non-crystalline SiO2 with 4.1 surface OH groups per square nanometer, reaction [C4H7O2]* + MoO2Cl2 → Cl* + [C4H7O2]MoO2Cl at a full inhibitor layer of butanoic acid (bound by nPrCOOH + OH* → C4H7O2* + H2O; 3.4 per nm²), less one molecule per cell,, 10 Pa gas pressure, 1.45 nm² cell by transition-state theory on r2SCAN+rVV10 (remark: not checked against measurements; from a constrained structure, not a true saddle; one patch of a glass that a learned potential made; the slab has a lower form; with estimated vibrations) => log10(A / s⁻¹) for the reaction from the adsorbed state at 400 °C 13.2, common logarithm of the forward reaction rate coefficient (per second, from the adsorbed state) at 400 °C 1.3
amorphous InGaZnO4 of low density (4.75 g/cm³), O atom (bonded to 1 In, 1 Ga and 1 Zn; 2.70 Å from the defect) (the higher in coupling of 2 such) at an O vacancy holding one H (charge -1; as H on metal; the missing O was bonded to 1 In and 2 Ga; nearest metals Ga at 1.6 Å, Ga at 1.8 Å, In at 2.3 Å, Zn at 3.2 Å and Zn at 3.2 Å) by LAK on r2SCAN geometries (remark: such values missed their lab check; a learned potential made the glass; metals trap two of the electrons, and in HSE06 such forms are almost never as stable as charge +1) => ¹⁷O QCC (C_Q) 4.82 MHz